DFT results

Ru(0001) with a quarter monolayer of atomic oxygen adsorbed at hcp hollows in a (2×2) arrangement, C atom (bonded to 3 H and C; one of 12 alike) of intact adsorbed Hf(OtBu)4, surface coverage 0.57 nm⁻²
functional: r2SCAN ΔSCF on r2SCAN+rVV10 geometries
remark: not checked against measurements; a bond of the surface opens
core-level C 1s binding-energy shift (relative to C bonded to 3 H and C in gaseous Hf(OtBu)4, after adding the adsorbate-free surface's work function): -0.18 eV
initial-state part of the C 1s shift (relative to C bonded to 3 H and C in gaseous Hf(OtBu)4, after adding the adsorbate-free surface's work function): 1.00 eV
final-state (screening) part of the C 1s shift (relative to C bonded to 3 H and C in gaseous Hf(OtBu)4, after adding the adsorbate-free surface's work function): -1.18 eV

bare amorphous InGaZnO4, C atom (bonded to O and Co; C-O 1.16 Å, C-Co 1.72 Å) of intact adsorbed dicobalt hexacarbonyl tert-butylacetylene, coverage 0.86 per nm²
functional: r2SCAN ΔSCF on r2SCAN+rVV10 geometries
remark: not checked against measurements; one small patch, and a learned potential made the glass; less sure, as electrons probably drifted into a level that the hole pulls down
core-level C 1s binding-energy shift (relative to C bonded to O and Co in gaseous CCTBA, a mean over 6 such atoms): 0.06 eV
final-state (screening) part of the C 1s shift (relative to C bonded to O and Co in gaseous CCTBA, a mean over 6 such atoms): -1.31 eV

bare Cu(100) slab, C atom (bonded to 3 H and N; one of 4 alike) of intact adsorbed SiMe2(NMe2)2, surface coverage 0.99 nm⁻²
functional: PBEsol ΔSCF on r2SCAN+rVV10 geometries
remark: not checked against measurements; the hole is probably overscreened in this small cell
work-function-corrected C 1s BE shift (adsorbate-free surface Φ added) relative to C bonded to 3 H and N in gas-phase Me2Si(NMe2)2: -0.45 eV

bare β-Si3N4(0001), C atom (in C12H9Co2O6; bonded to O and Co; C-O 1.23 Å, C-Co 1.66 Å) of reacted dicobalt hexacarbonyl tert-butylacetylene (split into C12H9Co2O6 (on N and Si) and H (on N)), coverage 0.67 per nm²
functional: PBEsol ΔSCF on r2SCAN+rVV10 geometries
remark: not checked against measurements; the surface is metastable, as it has a lower form; other products may be lower; less sure, as electrons probably drifted into a level that the hole pulls down
core-level C 1s binding-energy shift (relative to C bonded to O and Co in gaseous CCTBA, a mean over 6 such atoms): -1.26 eV

bare Co(0001) slab, C atom (in CH3; bonded to 3 H, and to 3 Co of the surface) of the adsorbed product of the step InMe3 → InMe2* + Me*, surface coverage 1.19 nm⁻²
functional: RPBE ΔSCF on r2SCAN+rVV10 geometries
remark: not checked against measurements; the product may have lower forms
work-function-corrected C 1s BE shift (adsorbate-free surface Φ added) relative to C coordinated to 3 H and one In in trimethylindium (TMI) vapor: -0.69 eV

bare CoSi2(111), ending in a Si-Co-Si trilayer, C atom (bonded to 3 H and O; one of 4 alike) of intact adsorbed Ti(OMe)4, coverage 0.91 per nm²
functional: r2SCAN ΔSCF on r2SCAN+rVV10 geometries
remark: not checked against measurements
core-level C 1s binding-energy shift (relative to C bonded to 3 H and O in gaseous Ti(OMe)4, after adding the adsorbate-free surface's work function): -0.06 eV
initial-state part of the C 1s shift (relative to C bonded to 3 H and O in gaseous Ti(OMe)4, after adding the adsorbate-free surface's work function): 2.14 eV
final-state (screening) part of the C 1s shift (relative to C bonded to 3 H and O in gaseous Ti(OMe)4, after adding the adsorbate-free surface's work function): -2.20 eV

clean monoclinic ZrO2(-111) surface, C atom (in C3H9Si; bonded to 3 H and Si; one of 3 alike) of reacted SiMe3F (split into C3H9Si (on O) and F (on Zr)), surface coverage 0.75 nm⁻²
functional: r2SCAN ΔSCF on r2SCAN+rVV10 geometries
remark: not checked against measurements; other products may be lower
core-level C 1s binding-energy shift (relative to C bonded to 3 H and Si in gaseous SiMe3F): -0.94 eV
initial-state part of the C 1s shift (relative to C bonded to 3 H and Si in gaseous SiMe3F): 0.40 eV
final-state (screening) part of the C 1s shift (relative to C bonded to 3 H and Si in gaseous SiMe3F): -1.34 eV

Ir(111), with a quarter layer of O in fcc hollows (2×2), C atom (bonded to 2 H, N and C; C-N 1.47 Å, C-C 1.52 Å) of intact adsorbed SiH3(NEt2), coverage 0.98 per nm²
functional: r2SCAN ΔSCF on r2SCAN+rVV10 geometries
remark: not checked against measurements; at best metastable, as a reacted form is lower
core-level C 1s binding-energy shift (relative to C bonded to 2 H, N and C in gaseous SiH3(NEt2), after adding the adsorbate-free surface's work function): -0.03 eV
initial-state part of the C 1s shift (relative to C bonded to 2 H, N and C in gaseous SiH3(NEt2), after adding the adsorbate-free surface's work function): 1.62 eV
final-state (screening) part of the C 1s shift (relative to C bonded to 2 H, N and C in gaseous SiH3(NEt2), after adding the adsorbate-free surface's work function): -1.65 eV